DFT results

Formula & Space group & measured & Theory & Remark & Formation energy [eV per atom] \\
\hline
ordered PdAs$_{0.5}$P$_{1.5}$ & P1, #1 & - & PBEsol & - & -0.39 \\
RuPd2NiGe2 & P-4m2 & - & PBE & - & -0.30 \\
NbMo3S4Se4 & Pm & - & rev-vdW-DF2 & - & -0.90 \\
HfTiS$_2$Se$_2$ & Pm, #6 & - & PBE & doubtful: it includes the strain energy of another functional's geometry & -1.30 \\
Ge4SSe3 & Pm & - & PW91 & doubtful: it includes the strain energy of another functional's geometry & -0.24 \\
γ-potassium nitrate & - & KNO3 (Pnma): formation enthalpy -493 kJ/mol (298 K) & SevenNet-0 (machine-learned potential) & - & -1.06 \\
ordered TiSi$_{0.5}$Ge$_{0.5}$ & P2/m, #10 & - & PBE & - & -0.49 \\
ZrSSe & P3m1, #156 & - & rSCAN & doubtful: it includes the strain energy of another functional's geometry & -1.70 \\
PbSnSe2Te & R3m & - & rVV10 & - & -0.30 \\
La$_3$Pt$_2$ & R$\bar{3}$, #148 & - & PBEsol & - & -0.92 \\
SnSiGeO6 & P1 & - & vdW-DF & - & -1.82 \\
ZnZr$_2$NiIn & Cmmm, #65 & - & WC & doubtful: it includes the strain energy of another functional's geometry & -0.45 \\